First-principles data

## 180° wall with an (010) wall plane in the polar o-phase (Pca2_1) of HfO2, tetragonal pattern unchanged across the wall, polar layers staggered by half a cell, nonpolar axes a and b strained by 0% and -3%, respectively
r²SCAN+rVV10 results
average length of the bonds formed by Hf within a ferroelectric domain: 2.131 angstrom
average bond length of Hf at the domain wall: 2.167 angstrom
average Hf bond length in the activated state for wall propagation: 2.117 angstrom